Computed values

formula & case & method & remark & log10 of the molecular desorption rate constant in s⁻¹ at 150 °C \\
\hline
methylated a-SiO2 representing SiOCH, with surface densities of 2.8 nm⁻² for Si-CH3 and 1.4 nm⁻² for OH & tricarbonyl(1,3-cyclohexadiene)ruthenium adsorbed on a full inhibitor layer of acetic acid (bound by AcOH + OH* → C2H3O2* + H2O; 0.7 per nm²), 1.45 nm² of surface per supercell & transition-state theory on ωB97M-V//r2SCAN+rVV10 & not checked against measurements; one patch of a glass that a learned potential made; the slab may have a lower form; with estimated vibrations & 11.9 \\